transition-state theory on rev-vdW-DF2//r²SCAN+rVV10 gives the reaction Mo(CO)6 → Mo(CO)5* + CO at a full inhibitor layer of acetylacetone (enol) (bound by Hacac + NH2* → C5H7O2* + NH3; 3.4 per nm²) on amorphous Si3N4 surface with 4.3 NH2 nm⁻² and 4.3 NH nm⁻² (surface cell area 1.16 nm², p = 10 Pa) (remark: not checked against measurements; from a constrained structure, not a true saddle; its edge-sharing tetrahedra may be unusually reactive; one patch of a glass that a learned potential made; the slab has a lower form; with estimated vibrations) a log10(k/s⁻¹) from the adsorbed state at 250 °C of -47.2.
transition-state theory on HSE06-D3(BJ)//r²SCAN+rVV10 gives the reaction O-[C4H12NSi]* + MoCp2H2 → O-MoH(C5H5)2* + [C4H12NSi]H (MoCp2H2 = bis(cyclopentadienyl)dihydridomolybdenum) at a full inhibitor layer of bis(dimethylamino)dimethylsilane (bound by SiMe2(NMe2)2 + H* → SiC4H12N* + C2H7N; 2.1 per nm²) on a-SiO2 (4.1 OH/nm²) (surface cell area 1.45 nm², p = 10 Pa) (remark: not checked against measurements; from a constrained structure, not a true saddle; one patch of a glass that a learned potential made; the slab has a lower form; with estimated vibrations) a log10(k/s⁻¹) from the adsorbed state at 250 °C of -27.0.